clean TiN(100), Si atom (in I3Si; bonded to 3 I, and to Ti of the surface) of reacted SiI4 (split into I3Si (on Ti) and I (on Ti)), adsorption density 0.86 nm⁻²; r2SCAN ΔSCF on r2SCAN+rVV10 geometries (remark: its lab check passed, but had no case like this; other products may be lower); Si 2p3/2 core-level binding energy relative to E_F (calibrated against one experimental peak) 101.03 eV